First-principles data

Formula & Space group & System & Functional & Result \\
\hline
w-AlN & - & $\mathrm{Ti_{Al}}$ defect, 0 charge state, S = 1/2, symmetry close to Cs & HSE & net spin on all the Al atoms 0.05 electrons; net spin on all the N atoms 0.08 electrons; net spin on all the Ti atoms 0.87 electrons \\
alpha-Al$_{2}$O$_{3}$ & R-3c & $\mathrm{Ga_{Al}}$–$\mathrm{Y_{Al}}$ pair, spin-1/2 center with charge +1 and roughly C1 symmetry & HSE & net spin on all the Al atoms -0.02 electrons; net spin on all the Ga atoms 0.00 electrons; net spin on all the O atoms 1.02 electrons; net spin on all the Y atoms 0.01 electrons \\